First-principles data

## rock-salt LiF(100)/tetragonal ZrO2(001) stack, fit 2
r2SCAN+rVV10 with HSE06 band edges results
valence offset (film less substrate): -1.48 eV
conduction offset (film less substrate): 4.68 eV

## InSe(0001) (P-6m2)/cubic PoO2(111) stack
r2SCAN+rVV10 with HSE06 band edges results
valence offset (film less substrate): 0.894 eV

## cubic ScPdSb(110)/tetragonal SnO2(110) stack
r2SCAN+rVV10 with HSE06 band edges results
valence offset (film less substrate): 3.62 eV
conduction offset (film less substrate): 1.17 eV

## cubic SrO(100)/ferroelectric orthorhombic HfO2(100) stack
r2SCAN+rVV10 with HSE06 band edges results
valence offset (film less substrate): 1.05 eV
conduction offset (film less substrate): -0.212 eV

## cubic KMgF3(100)/cubic SrTiO3(100) stack, fit 3
r2SCAN+rVV10 with HSE06 band edges results
valence offset (film less substrate): -2.36 eV
conduction offset (film less substrate): 4.10 eV

## orthorhombic La3TaO7(110)/cubic Ge(111) stack
r2SCAN+rVV10 with HSE06 band edges results
valence offset (film less substrate): -2.40 eV
conduction offset (film less substrate): 1.86 eV

## chalcopyrite-type CuPN2(110)/wurtz-stannite Cu2CdSiS4(010) stack
r2SCAN+rVV10 with HSE06 band edges results
valence offset (film less substrate): -0.0388 eV
conduction offset (film less substrate): 0.892 eV

## Pnma La2TiO5(010) on R-3m NaHoS2(10-14)
r2SCAN+rVV10 with HSE06 band edges results
remark: 4f levels left out
valence offset (film less substrate): -1.92 eV
conduction offset (film less substrate): 0.0662 eV